DFT results

MgAg2SiTe4 [I-42m] by GGA-PBEsol → hole effective mass (harmonic mean over directions) 0.195 m0, G_VRH 14.04 GPa, Young's modulus (Voigt–Reuss–Hill average) 38.28 GPa, elastic stiffness constant C11 59.18 GPa, elastic stiffness constant C12 41.82 GPa
BaSrZr₂O₆ [Imm2] by r2SCAN+rVV10 (remark: doubtful) → hole effective mass (harmonic mean over directions) 2.426 m0